Calculated properties

[HSE06] Ba1 Ga2 O4 [Ama2]: speed of sound (shear waves, polycrystal) = 2.524 km/s, Debye temperature ΘD from the average sound velocity = 334.9 K
[PBEsol] Br5 Cs3 Li2 [Imm2]: speed of sound (shear waves, polycrystal) = 1.381 km/s, Debye temperature ΘD from the average sound velocity = 143.7 K
[MACE-MPA-0 (machine-learned potential)] Ba2 Ca7 Mg2 Sr1 [I4mm]: speed of sound (shear waves, polycrystal) = 1.952 km/s, Debye temperature ΘD from the average sound velocity = 185.2 K
[PBEsol] Cu1 La1 S3 Sn1 [P2_1/m]: speed of sound (shear waves, polycrystal) = 1.778 km/s, Debye temperature ΘD from the average sound velocity = 208.8 K
[PBEsol] Zn5CdS2Se4 [P1]: speed of sound (shear waves, polycrystal) = 2.311 km/s, Debye temperature ΘD from the average sound velocity = 274.3 K
[PBEsol] C2 K1 S2 [I4/mmm]: speed of sound (shear waves, polycrystal) = 1.808 km/s, Debye temperature ΘD from the average sound velocity = 207.4 K
[PBEsol] Al3 Ga1 Ge2 O8 [P1]: speed of sound (shear waves, polycrystal) = 2.794 km/s, Debye temperature ΘD from the average sound velocity = 384.3 K
[HSE06] As1 In4 P1 Sb2 [Amm2]: speed of sound (shear waves, polycrystal) = 2.235 km/s, Debye temperature ΘD from the average sound velocity = 236.2 K
[PET-MAD-S 1.6 (machine-learned potential)] In2 S1 Te1 [Pmn2_1] (remark: doubtful: it relaxed to a cell whose proportions differ from the given one's by over 8%): speed of sound (shear waves, polycrystal) = 1.724 km/s, Debye temperature ΘD from the average sound velocity = 184.4 K
[LDA] Al1 Ga2 P2 Sb1 [Cm]: speed of sound (shear waves, polycrystal) = 3.233 km/s, Debye temperature ΘD from the average sound velocity = 380.1 K
[PBEsol] Al4 As1 In2 P5 [P3m1]: speed of sound (shear waves, polycrystal) = 3.342 km/s, Debye temperature ΘD from the average sound velocity = 393.3 K
[PBEsol] As2 Cs1 F8 Rb1 [C2]: speed of sound (shear waves, polycrystal) = 1.087 km/s, Debye temperature ΘD from the average sound velocity = 134.2 K